CdCu2S4Si [I-42m], calculated at 600 K by r²SCAN => phonon thermal conductivity (κ_ph) 1.9 W/(m K), lattice thermal conductivity κ_pure of isotopically pure material 2.0 W/(m K), lattice thermal conductivity at a grain size of 100 nm 1.2 W/(m K), lattice contribution to the thermal diffusivity 0.93 mm²/s, volumetric specific heat at constant volume 2.10 MJ/(m³ K), heat-capacity-weighted phonon–phonon linewidth in per cent of frequency 7.6
AlCaF14Mg3Na3 [R-3m] by r²SCAN => lattice vibrational free energy at 50 K 55 meV/atom, lattice vibrational free energy at 100 K 53 meV/atom, lattice vibrational free energy at 200 K 43 meV/atom, lattice vibrational free energy at 298 K 24 meV/atom, lattice vibrational free energy at 600 K -72 meV/atom, lattice vibrational free energy at 1000 K -257 meV/atom
Se2Ta5 [I4/mmm] by PBEsol with spin–orbit coupling => phonon cutoff energy 27 meV
BaNi2S4 [P2_1/m], conduction electrons by r2SCAN with spin–orbit coupling (remark: The undoped crystal's own electrons and holes change the coefficient by 10 μV/K or more up to 10¹⁸ per cm³ at 600 K and up to 10¹⁹ at 900 K, and the second set's often at heavier doping and lower temperature too. Those values hang on the gap, and on giving electrons and holes the same relaxation time. r2SCAN usually makes a gap too narrow. HSE06 gives these bands a gap of 1.95 eV) => 900 K Seebeck coefficient when doped to 1e+18 carriers per cubic centimeter -345 μV K⁻¹, 900 K Seebeck coefficient when doped to 1e+19 carriers per cubic centimeter -442 μV K⁻¹, 900 K Seebeck coefficient when doped to 1e+20 carriers per cubic centimeter -326 μV K⁻¹, 900 K Seebeck coefficient when doped to 1e+21 carriers per cubic centimeter -135 μV K⁻¹
MgMn2O8P2 [P-1], calculated at 600 K by r2SCAN+U => phonon frequency at which cumulative κ_lat reaches 50% of the total 67 cm-1, phonon frequency at which cumulative κ_lat reaches 90% of the total 241 cm-1
O6Sr3Te [P2_1/c], calculated at 300 K by r²SCAN => phonon frequency at which cumulative κ_lat reaches 50% of the total 53 cm-1, phonon frequency at which cumulative κ_lat reaches 90% of the total 155 cm-1
Se4SnSr3 [Pmm2], conduction electrons by r2SCAN with spin–orbit coupling (remark: The undoped crystal's own electrons and holes change the coefficient by 10 μV/K or more up to 10¹⁸ per cm³ at 900 K, and the second set's often at heavier doping and lower temperature too. Those values hang on the gap, and on giving electrons and holes the same relaxation time. r2SCAN usually makes a gap too narrow. HSE06 gives these bands a gap of 0.98 eV) => peak relaxation-time-normalized power factor at 900 K with S at least 100 μV K⁻¹ in absolute value 15 ×10¹⁰ W/(m K² s)
chalcopyrite AgGaSe2 [I-42d], p-type transport by HSE06 with spin–orbit coupling => peak relaxation-time-normalized power factor at 300 K with S at least 100 μV K⁻¹ in absolute value 6.1 ×10¹⁰ W/(m K² s)
BaO8P2Rh [C2/m], calculated at 600 K by r²SCAN => frequency at 50% cumulative lattice thermal conductivity for 100 nm grains 128 cm-1, frequency at 90% cumulative lattice thermal conductivity for 100 nm grains 442 cm-1
In2NiO6Sn [R3] by r2SCAN+U => specific heat at constant volume at 298 K 0.387 kJ/(kg K)
Ba3S5Ti [I4/mcm], calculated at 300 K by r2SCAN+rVV10 => phonon frequency at which cumulative κ_lat reaches 50% of the total 40 cm-1, phonon frequency at which cumulative κ_lat reaches 90% of the total 164 cm-1
HLiO4S [P2_1/c] by r2SCAN+rVV10 => nearest-neighbour bond length d(H–O) 1.00 Å, nearest-neighbour bond length d(S–O) 1.44 Å, nearest-neighbour bond length d(Li–O) 1.86 Å
Li4N3Ta [Ibca], calculated at 600 K by r²SCAN => phonon frequency at which cumulative κ_lat reaches 50% of the total 63 cm-1, phonon frequency at which cumulative κ_lat reaches 90% of the total 328 cm-1
scheelite-type IKO4, calculated at 300 K by r²SCAN => lattice contribution to the thermal conductivity parallel to a 1.2 W/(m K), lattice contribution to the b-axis thermal conductivity 1.2 W/(m K), c-axis lattice thermal conductivity 1.3 W/(m K)
HfS2 [P2_1/m], conduction electrons by r2SCAN with spin–orbit coupling => 900 K Seebeck coefficient when doped to 1e+18 carriers per cubic centimeter -630 μV K⁻¹, 900 K Seebeck coefficient when doped to 1e+19 carriers per cubic centimeter -434 μV K⁻¹, 900 K Seebeck coefficient when doped to 1e+20 carriers per cubic centimeter -252 μV K⁻¹, 900 K Seebeck coefficient when doped to 1e+21 carriers per cubic centimeter -134 μV K⁻¹
AuIn5Te8 [C2] by r2SCAN+rVV10 => lattice vibrational free energy at 50 K 17 meV/atom, lattice vibrational free energy at 100 K 8 meV/atom, lattice vibrational free energy at 200 K -24 meV/atom, lattice vibrational free energy at 298 K -67 meV/atom, lattice vibrational free energy at 600 K -245 meV/atom, lattice vibrational free energy at 1000 K -541 meV/atom
AsCoO4 [I4_1md] by r2SCAN+U => averaged Co self-IFC 532 N/m, averaged As self-IFC 510 N/m, averaged O self-IFC 319 N/m
GeO8P2Zn [C2/m] by r²SCAN => specific heat at constant volume at 298 K 0.581 kJ/(kg K)
In2Se2Te [I4_1md], p-type transport by r2SCAN with spin–orbit coupling => 900 K Seebeck coefficient when doped to 1e+18 carriers per cubic centimeter 688 μV K⁻¹, 900 K Seebeck coefficient when doped to 1e+19 carriers per cubic centimeter 491 μV K⁻¹, 900 K Seebeck coefficient when doped to 1e+20 carriers per cubic centimeter 299 μV K⁻¹, 900 K Seebeck coefficient when doped to 1e+21 carriers per cubic centimeter 135 μV K⁻¹
Ca4P2O [I4/mmm] by r²SCAN => directionally averaged linear thermal expansion coefficient α_L at 100 K 10.3 ppm/K, directionally averaged linear thermal expansion coefficient α_L at 200 K 14.2 ppm/K, directionally averaged linear thermal expansion coefficient α_L at 300 K 15.4 ppm/K, directionally averaged linear thermal expansion coefficient α_L at 400 K 16.0 ppm/K, directionally averaged linear thermal expansion coefficient α_L at 500 K 16.3 ppm/K, directionally averaged linear thermal expansion coefficient α_L at 700 K 16.5 ppm/K
AgMgCrF6 [P-31c], at 300 K by r2SCAN+U => lattice contribution to the thermal conductivity parallel to a 2.6 W/(m K), lattice contribution to the b-axis thermal conductivity 2.6 W/(m K), c-axis lattice thermal conductivity 1.2 W/(m K)
BrOPr [P4/nmm], conduction electrons by r2SCAN with spin–orbit coupling => peak thermoelectric power factor per relaxation time at 300 K 31 ×10¹⁰ W/(m K² s), peak thermoelectric power factor per relaxation time at 600 K 76 ×10¹⁰ W/(m K² s), peak thermoelectric power factor per relaxation time at 900 K 100 ×10¹⁰ W/(m K² s)
CdGeSr [Pnma], p-type transport by HSE06 with spin–orbit coupling => 900 K Seebeck coefficient when doped to 1e+18 carriers per cubic centimeter -42 μV K⁻¹, 900 K Seebeck coefficient when doped to 1e+19 carriers per cubic centimeter -39 μV K⁻¹, 900 K Seebeck coefficient when doped to 1e+20 carriers per cubic centimeter -12 μV K⁻¹, 900 K Seebeck coefficient when doped to 1e+21 carriers per cubic centimeter 56 μV K⁻¹
CaSc2HfS6 [R3] by r²SCAN => optical permittivity ε_opt 6.80, ionic dielectric constant 12.9, refraction index 2.61, birefringence δ 0.021, R (below E_g) 0.199, α_el 35.0 Å³ per formula unit
BaMg2Sb2 [I4/mmm], calculated at 300 K by r2SCAN+rVV10 => lattice contribution to the thermal conductivity parallel to a 2.8 W/(m K), lattice contribution to the b-axis thermal conductivity 2.8 W/(m K), c-axis lattice thermal conductivity 1.3 W/(m K)
CCaO3-IIIb [P-1] by r²SCAN => Fröhlich coupling constant α for electrons 6.20, hole polaron coupling constant (Froehlich alpha) 7.65, mean polar LO phonon energy 58 meV
CsHgBr3 [P3121] by r2SCAN+rVV10 (remark: without LO-TO splitting) => top zone-centre optical mode 214 cm-1
O5Ta2 [C2/m], calculated at 300 K by r²SCAN => median heat-carrier speed in the most thermally conductive direction 4.4 km/s, median lifetime of phonons carrying heat along the best-conducting direction 2.3 ps
BaGa2O14P4 [P-1], conduction electrons by HSE06 with spin–orbit coupling => 600 K Seebeck coefficient when doped to 1e+18 carriers per cubic centimeter -499 μV K⁻¹, 600 K Seebeck coefficient when doped to 1e+19 carriers per cubic centimeter -303 μV K⁻¹, 600 K Seebeck coefficient when doped to 1e+20 carriers per cubic centimeter -128 μV K⁻¹
Cr3MoSe8 [Pm], calculated at 300 K by r2SCAN+rVV10 => median mean free path of heat-carrying phonons 96 nm, κ-weighted median phonon speed 2.6 km/s, median phonon scattering time for heat-carrying modes 29 ps
DyBi2O4Cl [P4/mmm] by r²SCAN => single-axis rms displacement u_rms (Dy, 298 K) 0.075 Å, single-axis rms displacement u_rms (Bi, 298 K) 0.075 Å, single-axis rms displacement u_rms (O, 298 K) 0.084 Å, single-axis rms displacement u_rms (Cl, 298 K) 0.131 Å
Cu2MnTe4Zn [I-42m] by r2SCAN+rVV10 => single-axis rms displacement u_rms (Cu, 298 K) 0.150 Å, single-axis rms displacement u_rms (Zn, 298 K) 0.152 Å, single-axis rms displacement u_rms (Mn, 298 K) 0.144 Å, single-axis rms displacement u_rms (Te, 298 K) 0.138 Å